Rb<sub>2</sub>Pt (space group Fm-3m, cubic) by HSE → calculated electronic band gap 2.36 eV